Li$_{3}$ReO$_{4}$ (space group I-42m)
functional: SCAN+rVV10
volume: 10.5 Å³/atom

ZnCu (space group P-6m2)
functional: SCAN
density of states within about 0.2 eV of the Fermi level: 0.284 states/eV per atom
mean Fermi velocity: 10.63 10⁵ m/s

SrAg$_{3}$AlGa (space group P6$_{3}$/mmc)
functional: MACE-MPA-0 (machine-learned potential)
volume: 21.6 Å³/atom

VTaCSe$_{2}$ (space group P3m1), biaxial ε$_{∥}$ = -0.75%, (11-20) plane
functional: LDA
volume: 15.1 Å³/atom